DFT results

Crystal  Space group  System  Theory  Remark  Energy of formation [eV]
Rb2LiTiCl6  P-3m1  neutral Rb interstitial, 30-atom cell, from the pure elements  PBEsol  -  0.06
ordered K0.5Na0.5SnCl3  R3  neutral vacancy on the tin sublattice (VSn) (6-fold site), 40-atom supercell, referenced to the pure elements  HSE06  doubtful: it includes the strain energy of another functional's geometry  1.91
GeNO2  Pm  neutral Ge vacancy (site 1 of 2), 32-atom cell, from the pure elements  r2SCAN+D3(BJ)  doubtful: the cell isn't fully relaxed  11.50
α-Y2Si2O7  P-1  neutral vacancy on the oxygen sublattice (VO) (site 2 of 14), 44-atom supercell, referenced to the pure elements  mBEEF  -  5.97